DFT results

cubic Y2O3 in Ia-3, Zr on Y's site, charge -1, on the Y site with 6 O at 2.25 to 2.33 Å | r²SCAN | mean QTAIM charge q(Y) of 2 atoms 3.6 Å from the centre of the defect 2.10 e | net atomic charge from Bader analysis for one Y atom 3.7 Å from the center of the defect 2.21 e | net atomic charge from Bader analysis for one Y atom 3.8 Å from the center of the defect 2.20 e | net atomic charge from Bader analysis for one O atom 4.0 Å from the center of the defect -1.47 e | net atomic charge from Bader analysis for one O atom 4.3 Å from the center of the defect -1.46 e | net atomic charge from Bader analysis for one Y atom 4.4 Å from the center of the defect 2.19 e